First-principles data

With RPBE on rescaled r2SCAN geometries, we obtain for a free-standing wire, 0.46 nm across and running along [111], of scandium trialuminide (space group Pm3̄m) (wire stoichiometry Al₅Sc₂, 7 atoms in the 1D unit cell) (remark: partly reconstructed from the ideal cut; its moments gain little, and may vanish with more k-points) a Fermi-level DOS per atom of 0.752 states/(eV atom).
Calculations on an In atom (with a share of the trapped electrons; neighbours O at 2.10, 2.27 and 2.53 Å; nearest metal Zn at 2.60 Å; 3.08 Å from the defect) at interstitial H (charge -1; as a hydroxyl; nearest metals In at 2.6 Å, In at 2.6 Å, Ga at 2.6 Å, In at 3.0 Å and In at 3.1 Å) in amorphous In-Ga-Zn oxide (In:Ga:Zn = 2:1:1) with HSE06 on r2SCAN geometries (remark: such values missed their lab check, which had only other elements; a learned potential made the glass; it may ionize in a larger cell; metals trap two of the electrons, and in HSE06 such forms are almost never as stable as charge +1; includes a lasting rearrangement of the glass) yield a ¹¹⁵In quadrupolar coupling constant C_Q of -414 MHz and a ηQ of 0.34.
With G0W0 from r2SCAN + r2SCAN relaxation energies, we obtain for Gd_C in 4H-carborundum (2a site, CN = 4 (Si), d_avg = 1.89 Å) (remark: an unsure finite-size correction; the host's gap may be too narrow; not converged with the cell's size; not checked against measurements; 4f levels left out) a trap level Et − Ev (3+/4+) of 0.63 eV and a trap level Et − Ev (2+/3+) of 1.31 eV.
With B2GP-PLYP-D3(BJ)//ωB97X-D3(BJ), we obtain for dissociative electron ionization of gaseous Ta(SH)₃ to SH, rearranged Ta(SH)₂⁺ and 2e⁻ (remark: not checked against measurements; a ground state's spin is unsure; the neutral has a lower form) a thermodynamic threshold energy at 0 K of 9.85 eV.
With DD-RSH-CAM, we obtain for Zr_Al in ordered Ga₀.₁₂₅Al₀.₈₇₅N (space group Cm) (ordered-alloy cell, site 4b, N coordination number 4, mean interatomic distance to these N atoms 1.89 Å) (remark: a lower state may be missing; this method missed its lab check on levels) a zero-phonon line for hole capture in charge state 0 of 5.10 eV, a reorganization energy for hole capture by the q = 0 defect of 0.80 eV, a mean phonon energy ħω for hole capture at q = 0 of 78 meV, a lower bound on the Huang–Rhys factor S for hole capture in charge state 0 of 10.3, a classical hole capture barrier (q = 0) of 5.79 eV and a peak photon energy emitted if hole capture by the 0 charge state is radiative of 4.30 eV.
With optB88-vdW//rev-vdW-DF2, we obtain for the reaction Al(acac)* → Al* + acac* on Al-terminated θ-CuAl2(001) (acac: acetylacetonate) (remark: this method puts whole depositions too far uphill; the surface itself rearranges) a reaction energy for separately adsorbed reactants and products of -0.34 eV.
Calculations on wurtzite Al₀.₆₇Sc₀.₃₃N doped with 8.33% Ga on the cation sites ((0001) film, +3% biaxial strain, one Al₂₈Sc₁₆Ga₄N₄₈ SQS, lowest-barrier unconstrained switching path found, 48 f.u.) with HSE06 on r2SCAN+rVV10 geometries (remark: not checked against measurements) yield an activation barrier for ferroelectric switching of 45.1 meV per formula unit.
With LC-ωPBE-D3(BJ)/SMD//B3LYP-D4, we obtain for the aqueous cleavage of the Ta-O bond of TaO(OH)2-OTaO(OH)2 (a cluster model of Ta2O5) by NH3 (3 further explicit waters, etchant at 1 mol/L, a path on which the metal first binds the new group) (remark: this method missed its lab check; includes the metal's uptake of water; the metal may hold too few waters; forms with a further bridge, which can be much lower, were left out) a complexation free energy at 25 °C (reactant complex minus separated reactants) of -79.6 kJ/mol, a first transition-state free energy referenced to the reactants at infinite separation (tantalum–nitrogen bond formation, 25 °C) of -18.4 kJ/mol, a ΔG of the intermediate vs. separated reactants (bond intact, new ligand other than H2O on the metal, 25 °C) of -86.5 kJ/mol, a G(TS2) − G(separated reactants) for the Ta–O bond-breaking step at 25 °C of -14.7 kJ/mol and a G_rel of the product complex (25 °C, reference: infinitely separated reactants) of -50.8 kJ/mol.
With DFT-r2SCAN, we obtain for an In atom (bonded to 5 O; 3.36 Å from the defect) at interstitial H (charge +1; as a hydroxyl; nearest metals Zn at 2.3 Å, Zn at 2.6 Å, Zn at 2.7 Å, In at 2.8 Å and In at 2.8 Å) in In-Ga-Zn oxide (amorphous, 4:2:3 metal atomic ratio) (remark: such values missed their lab check, which had only other elements; a learned potential made the glass; the sign means little, as η is near 1) a ¹¹⁵In quadrupolar coupling constant C_Q of 194 MHz and a ηQ of 0.93.
Calculations on a free-standing (001) film of 6 cation layers cut from tetragonal (P42/nmc) ZrO2 (indexed on a 3.6 × 3.6 × 5.2 Å cell, with 1 × (3 O replaced by 2 N) on each face per 26 Å² cell) with HSE06 on r2SCAN+rVV10 geometries (remark: not checked against measurements) yield an energy of the parent bulk crystal relative to the bulk monoclinic (P21/c) phase of 95.3 meV per cation.
Calculations on HI on unpassivated, bare W(110) (coverage 0.88 per nm², reacted: split into I (on W) and H (on W), 1 I-H bond opened) with vdW-DF2 (remark: the same calculation in r2SCAN+rVV10 missed its lab check; other products may be lower) yield an energy change on reactive adsorption of the gas-phase molecule (negative if exothermic) of -2.53 eV.
With r2SCAN+rVV10 with HSE06 band edges, we obtain for interstitial K in alpha-SnO (space group P4/nmm) (with the pure elements as reservoirs) (remark: an unsure finite-size correction; a lower state may be missing; not converged with the cell's size; not checked against measurements) a defect formation energy at mid-gap of 2.44 eV and a stable charge state q at midgap EF of 1 e.
Calculations on the reaction C5H15N2Si* + H* → CH4 + C4H12N2Si* at a full inhibitor layer of tris(dimethylamino)(methyl)silane (bound by SiMe(NMe2)3 + H* → SiC5H15N2* + C2H7N; 1.4 per nm²) on amorphous SiO₂ with 4.1 OH/nm² (cell footprint 1.45 nm²) with r2SCAN+rVV10 (remark: this method missed its lab check on layers' densities and losses; one patch of a glass that a learned potential made; the saddle may be that of another motion; the slab has a lower form) yield a barrier height of 2.74 eV.
With DFT-PBEsol, we obtain for the non-close-packed step running along [112̄] on the (111) surface of iridium (space group Fm3̄m) (unreconstructed monatomic step, vicinal (465) surface, terrace width 13.6 Å, Ir atom with coordination number 10 (cutoff 3.25 Å)) an outward relaxation perpendicular to the vicinal surface relative to the bulk-terminated position of 0.04 angstrom, a mean bond-length relaxation (d − d_bulk)/d_bulk of 0.0 % and a centroid of the occupied d-projected DOS with respect to EF of -3.33 eV.
With scalar-relativistic MP2, we obtain for the Be + Fe system (two neutral atoms in free space) (ΔE = E_pair − ΣE_atom, lowest electronic state identified) (remark: not checked against measurements; less sure, as one determinant describes the pair poorly; far from CCSD(T), as second order isn't enough) an interaction energy at a separation of 1.5 Å of 0.811 eV.
With PBE0-D3(BJ)//ωB97X-D3(BJ), we obtain for the electron-attachment-induced fragmentation of vapor-phase SnH₃(CF₃) into SnH₂(CF₃)⁻ and neutral H (remark: not checked against measurements) a thermodynamic threshold energy at 0 K of 0.58 eV.
With DFT-PBEsol, we obtain for ZnO (rock salt) (stress-free, space group Fm-3m, pseudocubic axes a ≤ b ≤ c, single domain at 0 K and fixed strain) (remark: not checked against measurements; the relaxation didn't fully converge; the gap is narrow, which makes responses unsure) an εr along c between E = −1 and +1 MV/cm of 26.1, an induced polarization along c at 1 MV/cm of 2.22 μC cm⁻² and an energy-storage density W at E = 1 MV/cm (E ∥ c) of 1.11 J/cm³.
Calculations on tetragonal (P42/nmc) HfO2 with N on 1.56% of the anion sites and F on 1.56% of the anion sites (relaxed lattice, Hf₃₂O₆₂NF simulation cell) with DFT (LDA) (remark: not checked against measurements) yield a pseudocubic short-axis length of 5.009 angstrom, a median of the three pseudocubic lattice parameters of 5.009 angstrom and a largest of the three pseudocubic cell lengths of 5.105 angstrom.
Calculations on the bond-breaking step that turns adsorbed Al(CH₂CHCH₂)Cl₂ into adsorbed Al(CH₂CHCH₂)Cl plus chlorine adatom on Al/Rh-terminated RhAl(110) with harmonic transition-state theory on rev-vdW-DF2 (remark: this method missed its lab check on barriers) yield a lg(k_fwd/s⁻¹) at 200 °C of 11.3, a lg(k_fwd/s⁻¹) at 300 °C of 11.7, a lg(k_fwd/s⁻¹) at 400 °C of 11.9, a log10 of the reverse reaction rate per site in s⁻¹ at unit coverages and 300 °C of 10.4 and a log10 of the reaction probability per gas-surface collision at 300 °C of 0.0.
Calculations on a Zn atom (bonded to 5 O; 3.87 Å from the defect) at interstitial H (charge -1; as a hydroxyl; nearest metals Zn at 2.2 Å, Zn at 2.3 Å, In at 2.5 Å, In at 2.6 Å and In at 2.7 Å) in amorphous InGaZnO₄ generated with a cooling rate of 270 K/ps with HSE06 on r2SCAN geometries (remark: such values missed their lab check; a learned potential made the glass; metals trap two of the electrons, and in HSE06 such forms are almost never as stable as charge +1; includes a lasting rearrangement of the glass) yield a C_Q (e²qQ/h) of ⁶⁷Zn of 20.4 MHz.
Calculations on an isolated pair of neutral Se and Rb atoms (lowest electronic state found, spin-unrestricted) with scalar-relativistic r2SCAN yield a spin-squared expectation value ⟨S²⟩ at 0.3 Å of 0.75, a spin-squared expectation value ⟨S²⟩ at 0.35 Å of 0.75, a spin-squared expectation value ⟨S²⟩ at 0.4 Å of 3.76, a spin-squared expectation value ⟨S²⟩ at 0.45 Å of 0.75, a spin-squared expectation value ⟨S²⟩ at 0.5 Å of 0.75 and a spin-squared expectation value ⟨S²⟩ at 0.6 Å of 3.76.
Calculations on the gallium–vacancy pair moving on the silicon sublattice in diamond cubic elemental silicon (path: the lowest for long-range travel, charge 0) with DFT-PBEsol (remark: the same calculation in r2SCAN missed its lab check) yield a lowest principal component of the activation elastic dipole tensor, transition state minus the orientation average of the ground state (positive if the crystal expands) of -11.8 eV, a ΔP2 (ΔP1 ≤ ΔP2 ≤ ΔP3), principal values of the saddle-point elastic dipole minus the orientation-averaged ground-state dipole, positive = expansive of -5.2 eV and a largest principal value of the saddle-point elastic dipole tensor relative to the orientationally averaged ground-state dipole tensor (positive for lattice expansion) of 1.9 eV.
With r2SCAN+rVV10, we obtain for Al(111)-supported Cu6 cluster (before reaction with the surface) (remark: this method missed its lab check) an energy of the heaped or upright form less the flat-lying form of 0.64 eV.
Calculations on gaseous Zn(acac)2 (name: bis(acetylacetonato)zinc) with ωB97X-D3(BJ) yield a zero-point vibrational energy of 6.178 eV.